DFT results

## NaIrS2 (#160)
DFT-r2SCAN results
calculated band gap: 1.2 eV

## Lu2Br2Cl (C2/m)
HSE06+D3 results
calculated band gap: 1.3 eV